formula  symmetry  system  method  magnetization M [Bohr magnetons per atom]
VCuAl  -  slab cut parallel to the (001) plane, ca. 8 Å thick, outermost copper exchanged for manganese  optB86b-vdW  1.32
MgMnAu2  -  (110) film, about 9 Å thick, with Al for the outermost Mg  DFT-HSE06  1.15
Fe2Co3  -  slab cut parallel to the (0001) plane, ~8 Å thick ({111} of the parent cubic lattice), outermost Co replaced by Pd  N12  1.80
MnPd6Sb  P4/mmm  -  TASK  0.63